Gd<sub>Ga</sub> in β-Ga<sub>2</sub>O<sub>3</sub> (octahedral Ga position, charge q = 0, defect density 1e20 cm⁻³) was studied in HSE06 (partly with r²SCAN force constants) + T-matrix and Boltzmann transport (remark: the same calculation in r2SCAN missed its lab check; the longest shear waves are probably too slow), where its average rate of phonon scattering by defects at 1 THz equals 0.64 ns⁻¹.